Relaxed structures from a DFT study of interstitial H near the interface of Al2SiO5 on GaN(0001)

They can include metastable forms and reference structures, such as a clean host or a free molecule. Learned potentials proposed many of the starting structures, and made any amorphous part.

A periodic cell (Al60Ga150H9N150O152Si30, charge +1), relaxed in HSE06:
551
Lattice="11.037 11.47 0 -11.92 11.47 0 0.5053 -0.5656 23.5528" pbc="T T T"
N -2.498 2.423 0.025
N 4.988 6.251 0
N -1.196 7.795 0.038
N -4.221 8.584 0.039
N 0.995 10.098 0.032
N 3.161 12.362 0.027
N 0.04 13.102 0.039
N 2.283 15.398 0.048
N 0.504 1.617 0.103
N 2.715 3.93 0.116
N -3.388 5.502 0.053
N 7.25 8.569 0.089
N -10.467 10.093 0.059
N -2.089 10.844 0.072
N 9.397 10.829 0.123
N -8.319 12.364 0.052
N -3.832 16.994 0.103
N -1.617 19.284 0.077
Ga -3.46 12.16 0.497
Ga -6.526 12.936 0.511
Ga 4.954 12.936 0.501
Ga 4.086 15.955 0.545
Ga 3.227 18.973 0.518
Ga 1.428 5.255 0.646
Ga -1.59 5.965 0.611
Ga -4.752 6.804 0.606
Ga 3.653 7.5 0.565
Ga 0.578 8.296 0.639
Ga -5.616 9.81 0.553
Ga 5.853 9.79 0.6
Ga -8.647 10.524 0.605
Ga 2.817 10.525 0.593
Ga 8.025 12.118 0.588
Ga -1.222 14.441 0.635
Ga -4.334 15.176 0.567
Ga 7.152 15.167 0.576
Ga -7.395 15.956 0.604
Ga 1 16.729 0.599
Ga -2.024 17.441 0.613
Ga -0.75 2.951 0.706
Ga -2.522 9.05 0.71
Ga -0.324 11.354 0.705
Ga -9.651 13.628 0.725
Ga 1.814 13.637 0.669
Ga -5.208 18.26 0.662
Ga 0.17 19.758 0.657
Ga -0.753 22.804 0.75
Ga -2.961 20.51 0.752
N -3.873 3.719 2.53
N 3.621 7.538 2.547
N -5.623 9.863 2.52
N -3.445 12.138 2.477
N 8.035 12.12 2.542
N -6.517 12.898 2.49
N 4.966 12.899 2.477
N -4.315 15.191 2.529
N 4.084 15.947 2.519
N 3.192 19.006 2.511
N -0.772 2.952 2.637
N 1.433 5.274 2.593
N -1.645 6.013 2.567
N -4.743 6.788 2.561
N 0.567 8.309 2.575
N -2.519 9.079 2.627
N 5.851 9.857 2.554
N -8.711 10.596 2.565
N 2.763 10.597 2.553
N -0.337 11.36 2.622
N -9.616 13.641 2.644
N 1.859 13.645 2.595
N -1.223 14.428 2.581
N -7.402 15.95 2.57
N 0.999 16.742 2.557
N -2.083 17.486 2.572
N -5.191 18.259 2.61
N 0.135 19.776 2.591
N -2.962 20.543 2.665
N -0.776 22.821 2.664
Ga 2.759 3.978 3.212
Ga -0.328 4.748 3.231
Ga -3.424 5.508 3.182
Ga -6.519 6.266 3.154
Ga 4.951 6.268 3.194
Ga 1.886 7.043 3.237
Ga -1.198 7.795 3.225
Ga -4.313 8.576 3.187
Ga 7.165 8.572 3.228
Ga -7.387 9.317 3.169
Ga 4.08 9.32 3.189
Ga -10.461 10.087 3.249
Ga 1.006 10.094 3.226
Ga -2.121 10.88 3.212
Ga -5.198 11.638 3.169
Ga 6.271 11.634 3.197
Ga -8.264 12.372 3.213
Ga 3.207 12.378 3.186
Ga 0.095 13.153 3.235
Ga -3.001 13.917 3.171
Ga 8.478 13.914 3.195
Ga -6.079 14.68 3.176
Ga 5.396 14.682 3.164
Ga 2.321 15.449 3.173
Ga -0.764 16.215 3.202
Ga -3.861 16.975 3.192
Ga 1.458 18.506 3.219
Ga -1.631 19.259 3.241
Ga 0.545 1.672 3.283
Ga 9.366 10.866 3.262
N -2.552 2.453 5.146
N -3.427 5.517 5.137
N -6.527 6.28 5.113
N 4.945 6.284 5.149
N -4.32 8.587 5.14
N -7.404 9.341 5.134
N -5.199 11.646 5.129
N 3.195 12.394 5.145
N -2.994 13.927 5.127
N -6.086 14.694 5.133
N 5.395 14.692 5.119
N 2.308 15.451 5.134
N -0.771 16.221 5.149
N -3.868 16.987 5.149
N 0.543 1.683 5.223
N 2.744 3.982 5.167
N -0.333 4.752 5.172
N 1.87 7.056 5.181
N -1.207 7.821 5.17
N 7.16 8.587 5.177
N 4.072 9.342 5.15
N -10.485 10.11 5.196
N 0.99 10.113 5.175
N -2.112 10.887 5.156
N 9.371 10.879 5.2
N 6.279 11.643 5.151
N -8.287 12.392 5.169
N 0.1 13.158 5.181
N 1.434 18.523 5.165
N -1.646 19.289 5.187
Ga -4.768 6.795 5.75
Ga 2.315 2.204 5.829
Ga -0.79 2.97 5.799
Ga -3.878 3.73 5.764
Ga 4.509 4.503 5.784
Ga 1.434 5.267 5.801
Ga -1.659 6.033 5.776
Ga 6.71 6.792 5.775
Ga -7.831 7.56 5.78
Ga 3.64 7.562 5.808
Ga 0.558 8.337 5.822
Ga -2.553 9.097 5.773
Ga 8.93 9.088 5.811
Ga -5.647 9.86 5.776
Ga 5.828 9.858 5.802
Ga -8.718 10.609 5.822
Ga 2.756 10.615 5.812
Ga -0.346 11.375 5.814
Ga -3.436 12.155 5.784
Ga 8.044 12.152 5.81
Ga -6.526 12.919 5.781
Ga 4.951 12.92 5.778
Ga 1.872 13.673 5.792
Ga -1.23 14.44 5.774
Ga -4.32 15.199 5.767
Ga 4.072 15.974 5.758
Ga 0.994 16.734 5.777
Ga -2.097 17.497 5.776
Ga 0.121 19.8 5.827
Ga 0.101 -0.101 5.852
N -0.789 2.984 7.748
N -3.88 3.737 7.715
N 4.49 4.517 7.736
N 1.429 5.283 7.745
N -1.653 6.049 7.719
N -4.778 6.805 7.699
N 6.697 6.802 7.724
N -7.839 7.57 7.726
N -2.556 9.109 7.724
N -5.659 9.876 7.731
N -3.432 12.166 7.734
N -6.548 12.939 7.728
N 4.941 12.938 7.724
N -1.23 14.451 7.726
N -4.327 15.207 7.72
N 4.059 15.986 7.712
N 0.988 16.751 7.725
N -2.095 17.512 7.719
N 0.084 -0.091 7.817
N 2.299 2.216 7.799
N 3.632 7.572 7.756
N 0.564 8.368 7.775
N 8.926 9.098 7.765
N 5.817 9.874 7.757
N -8.736 10.621 7.788
N 2.746 10.627 7.776
N -0.361 11.383 7.779
N 8.053 12.163 7.76
N 1.86 13.676 7.762
N 0.123 19.832 7.781
Ga -3.436 5.54 8.291
Ga -1.215 7.846 8.339
Ga -4.326 8.589 8.334
Ga -5.213 11.675 8.332
Ga -0.773 16.233 8.343
Ga -3.876 17.008 8.305
Ga 0.515 1.708 8.405
Ga -2.548 2.483 8.384
Ga 2.738 4.021 8.413
Ga -0.329 4.769 8.356
Ga -6.538 6.291 8.373
Ga 4.936 6.288 8.399
Ga 1.873 7.061 8.399
Ga 7.147 8.584 8.366
Ga -7.414 9.332 8.414
Ga 4.057 9.34 8.432
Ga -2.138 10.879 8.405
Ga 9.343 10.873 8.442
Ga 6.271 11.672 8.351
Ga -8.288 12.4 8.413
Ga 3.199 12.404 8.398
Ga 0.077 13.174 8.373
Ga -2.991 13.951 8.365
Ga -6.107 14.726 8.361
Ga 5.381 14.724 8.35
Ga 2.302 15.479 8.362
Ga 1.444 18.532 8.376
Ga -1.649 19.297 8.364
Ga -10.491 10.142 8.478
Ga 0.987 10.154 8.452
N -3.422 5.564 10.216
N -3.861 17.03 10.231
N -0.327 4.781 10.302
N -6.547 6.281 10.331
N 1.859 7.067 10.336
N -1.196 7.862 10.274
N -4.338 8.586 10.272
N 7.129 8.582 10.306
N -5.229 11.718 10.257
N 6.266 11.711 10.277
N 0.054 13.181 10.342
N -2.982 13.976 10.328
N -6.123 14.756 10.309
N 5.373 14.753 10.298
N 2.28 15.486 10.326
N -0.765 16.236 10.293
N 1.447 18.536 10.311
N -1.618 19.293 10.303
N 0.486 1.721 10.37
N -2.541 2.516 10.351
N 2.709 4.041 10.389
N 4.923 6.277 10.356
N -7.416 9.311 10.37
N 4.047 9.326 10.395
N -2.185 10.884 10.388
N 9.296 10.875 10.431
N -8.3 12.404 10.385
N 3.205 12.415 10.367
N -10.508 10.185 10.5
N 0.974 10.21 10.461
Ga -1.657 6.081 10.795
Ga -4.335 15.277 10.846
Ga -2.102 17.517 10.841
Ga 2.272 2.23 10.891
Ga -3.891 3.819 10.858
Ga -4.77 6.802 10.854
Ga 6.703 6.79 10.886
Ga 0.556 8.367 10.913
Ga -5.642 9.897 10.862
Ga 5.833 9.898 10.896
Ga -3.502 12.203 10.948
Ga -6.535 12.959 10.93
Ga 4.971 12.96 10.937
Ga 1.839 13.688 10.858
Ga 0.977 16.781 10.934
Ga 0.135 19.803 10.938
Ga -0.791 3.046 10.994
Ga 4.48 4.529 11.043
Ga 1.382 5.326 11.028
Ga 8.899 9.026 11.003
Ga -2.587 9.05 10.983
Ga -0.449 11.429 11.02
Ga 7.984 12.216 10.98
Ga -1.229 14.49 10.962
Ga 4.042 15.997 10.979
Ga 0 -0.035 11.053
Ga -7.847 7.533 11.095
Ga 3.612 7.537 11.084
Ga -8.667 10.606 11.112
Ga 2.802 10.636 11.111
H -2.47 8.751 12.502
H -2.926 20.085 12.481
O -1.71 5.837 12.628
O -5.35 10.317 12.565
O 5.947 10.352 12.614
O -3.921 3.901 12.721
O -4.619 6.502 12.654
O 0.891 8.341 12.721
O 1.801 13.541 12.73
O -4.366 15.312 12.695
O -2.149 17.133 12.682
O -5.098 17.886 12.672
O 2.209 2.148 12.753
O -3.601 12.583 12.823
O -6.492 13.317 12.79
O 5.038 13.342 12.804
O 3.674 15.688 12.824
O 0.711 16.954 12.83
O 0.519 19.66 12.76
O -0.413 0.446 12.895
O -0.406 3.246 12.893
O 4.147 4.199 12.927
O 1.058 5.527 12.947
O 3.527 7.101 12.858
O -8.14 10.454 12.876
O 3.268 10.68 12.903
O -0.857 11.868 12.884
O 7.869 12.617 12.86
O -0.808 14.639 12.875
O 3.104 18.562 12.878
Al -3.274 5.506 13.438
Al -4.842 13.754 13.411
Al 0.582 1.866 13.509
Al 0.173 13.253 13.496
Al 3.434 13.769 13.524
Al 6.669 13.814 13.485
Al -0.795 16.318 13.471
Al -3.745 16.906 13.49
Al -0.538 4.911 13.602
Al -8.077 13.752 13.603
Al 1.651 18.187 13.742
Al 2.17 6.648 13.795
Al -2.426 11.732 13.874
Al 9.049 11.691 13.856
O 8.125 10.129 13.961
Si -5.034 10.122 14.087
Si 6.444 10.107 14.084
O -3.33 10.164 14.124
Si 0.585 8.944 14.165
Si 0.093 20.337 14.173
Al -5.156 7.087 14.256
Al 6.365 7.067 14.276
O -10.158 10.256 14.387
Si -8.613 10.828 14.353
Si 2.862 10.932 14.419
Si 3.793 16.303 14.351
O -1.444 20.435 14.441
Si 4.285 4.79 14.457
O 1.324 10.345 14.462
O -2.304 4.562 14.64
O -3.367 7.046 14.636
O -5.521 8.695 14.623
O 5.962 8.674 14.629
O -0.934 8.913 14.596
O -8.484 12.394 14.621
O -3.78 18.524 14.583
O 5.562 5.633 14.846
Al -2.623 8.654 14.766
Al 8.819 8.664 14.79
O 3.063 12.513 14.757
O 5.083 17.112 14.769
O -3.203 15.974 14.888
O 1.338 7.713 15.037
O 3.698 14.778 14.999
O 2.454 17.006 15.032
O 2.971 5.558 15.118
O -5.534 11.252 15.085
O -4.838 13.908 15.083
O -7.836 14.755 15.145
O 0.669 19.059 15.078
O 0.757 1.791 15.187
O 6.049 11.22 15.157
O 0.363 13.144 15.16
O 6.684 14.111 15.164
O -0.771 16.76 15.238
O -0.281 5.556 15.447
O 9.256 12.23 15.441
O -2.22 12.306 15.451
O -7.96 10.307 15.823
O 3.547 10.356 15.847
Si -2.177 16.267 16.017
Si -1.723 4.913 16.091
Al 0.419 6.928 16.365
O 8.568 9.215 16.373
Al -0.399 18.294 16.436
Al 1.052 0.793 16.503
O -2.995 8.959 16.479
Al 3.284 13.709 16.455
Al -6.385 11.174 16.594
Al 0.628 12.364 16.613
Si -5.283 13.951 16.575
Al 5.211 11.091 16.662
Si 6.247 13.994 16.673
O -1.344 3.5 16.808
O -10.707 10.558 16.834
O -6.649 13.039 16.834
O 4.931 12.988 16.81
Al -8.35 13.925 16.76
O 1.828 3.576 16.911
O 0.773 10.628 16.944
O -1.871 14.882 16.88
O 1.129 15.068 16.927
Al 2.193 16.5 16.857
Al 2.852 5.095 17.005
O -2.274 6.062 17.046
Al 9.047 12.704 17.026
Al -2.449 12.99 16.964
O -2.224 17.607 16.967
O -5.342 15.395 17.234
O -5.009 7.016 17.339
O -0.32 8.158 17.34
O -9.264 12.468 17.264
O 2.269 12.49 17.291
Al -8.856 10.645 17.384
Al 2.657 10.678 17.419
O 3.452 15.303 17.424
O 6.071 15.399 17.431
O 0.964 17.703 17.386
O -0.808 19.677 17.437
Al 0.257 3.229 17.54
O 1.578 6.267 17.471
Al -3.322 7.394 17.458
O -4.163 13.133 17.518
O 7.366 13.122 17.544
H 4.401 15.546 17.471
O -5.008 10.304 17.628
O 3.951 6.619 17.74
O -0.174 1.383 17.756
O 4.008 3.901 17.8
O 6.743 6.796 17.762
Si 8.14 9.674 17.8
Si -3.435 9.876 17.792
O 6.524 10.123 17.76
Al -0.287 14.763 17.775
O 3.375 18.018 17.773
O -0.635 12.906 17.891
Si 0.377 9.428 17.983
Si -0.082 20.951 18
O -2.553 11.249 18.113
O -9.494 9.072 18.23
O 2.009 9.066 18.233
O -7.306 10.841 18.192
O 4.225 10.802 18.224
O 8.914 11.153 18.183
Al -3.464 18.213 18.251
Si -6.19 6.945 18.415
Al 1.91 18.788 18.462
Si 5.373 6.893 18.567
Al 2.512 7.367 18.556
Al -6.355 15.546 18.63
O 8.462 8.453 18.811
O -3.3 8.621 18.8
O -0.141 3.915 19.103
O -6.491 8.343 19.209
Al -6.058 10.096 19.172
Al 5.448 10.051 19.245
O -0.343 10.161 19.189
Al -1.197 11.642 19.216
Al 6.369 15.807 19.17
O -0.688 21.817 19.182
O -2.907 4.475 19.315
O 4.966 8.295 19.309
Al 10.23 11.756 19.286
O -0.635 15.578 19.258
O -3.102 16.788 19.296
O -2.035 1.99 19.384
Al 7.22 13 19.418
Al -4.396 13.189 19.379
O -5.741 5.744 19.469
O -2.781 14.017 19.459
Si -1.627 3.624 19.641
O 5.43 5.579 19.585
O 5.938 14.148 19.69
O -5.724 14.273 19.66
Si -2.202 15.561 19.726
O -4.804 11.51 19.917
O 6.673 11.43 19.998
O 2.071 6.907 20.118
O 1.574 18.398 20.06
O -1.243 12.362 20.878
O -0.726 0.732 21.077
O -6.145 10.038 21.056
O 5.347 9.991 21.128
O 1.465 2.504 21.344
O -1.271 3.503 21.267
O -2.114 7.295 21.259
O 1.258 11.021 21.279
O -10.057 11.053 21.336
O -4.27 13.372 21.348
O 0.998 13.993 21.283
O -1.842 15.255 21.339
O 6.216 15.892 21.309
O 1.893 16.16 21.294
O -2.52 18.748 21.323
O 2.332 4.685 21.351
O 0.137 5.88 21.426
O -5.137 7.537 21.39
O 6.377 7.471 21.374
O 0.262 8.541 21.439
O -8.547 8.937 21.39
O 2.941 9.004 21.375
O 8.059 9.804 21.405
O -3.431 9.871 21.36
O 7.349 13.349 21.373
O 4.207 14.006 21.388
O -7.291 14.055 21.442
O 3.637 18.099 21.413
Al 5.719 5.842 21.543
Al -5.779 5.897 21.488
Si 2.494 6.302 21.538
O 4.1 6.639 21.522
Al -6.848 8.424 21.524
Si 6.766 10.725 21.536
Si -4.731 10.796 21.465
Si 5.842 14.292 21.489
Si -5.667 14.369 21.544
Al 0.022 15.669 21.549
O -5.189 15.906 21.524
O -0.175 17.453 21.488
Si 2.002 17.792 21.478
O -0.206 20.1 21.464
Al 0.474 4.144 21.611
Al 4.623 8.406 21.572
Al -2.495 13.573 21.554
Al -1.956 1.913 21.74
Al -3.542 8.154 21.686
Al 0.396 12.421 21.735
Al 2.642 14.634 21.747
Al 0.917 0.914 21.803
Al 3.072 3.164 21.827
Si -0.629 7.229 21.822
Al 7.95 8.095 21.753
Si -9.933 9.538 21.838
Si 1.513 9.526 21.812
Si -1.032 18.758 21.873
H -2.899 4.945 22.586
H -1.588 10.206 22.608
H -7.876 11.802 22.587
H 3.625 11.798 22.562
H -3.373 16.439 22.638
H 9.9 10.21 22.658
N -4.745 11.104 23.251
N 6.749 11.084 23.294
N 1.909 17.957 23.347
N 2.322 6.482 23.371
N -2.45 13.366 23.439
N -5.589 14.132 23.436
N 5.913 14.132 23.375
N 0.223 4.112 23.541
N -5.964 5.68 23.479
N -6.835 8.711 23.492
N 4.636 8.701 23.521
N -0.211 15.603 23.504
